First-principles data

zirconium monosulfide (#129) by LDA (VWN) (remark: doubtful) -> mean Fermi speed 4.572 10⁵ m/s
SiSn (#186) by PET-MAD-S 1.6+D3(BJ) (machine-learned potential) -> average lattice thermal conductivity at 300 K 58.15 W m⁻¹ K⁻¹, κ_lat ⊥ c at 300 K 57.65 W m⁻¹ K⁻¹, c-axis component of the lattice thermal conductivity tensor at 300 K 59.17 W m⁻¹ K⁻¹, orientation-averaged phonon thermal conductivity at 300 K for isotopically pure material 66.85 W m⁻¹ K⁻¹
LiYS₂ (#141) by r²SCAN -> static dielectric constant 22.3
LaInN (P4/nmm) by HSE (remark: doubtful) -> density of states within about 0.2 eV of the Fermi energy 0.732 states/eV per atom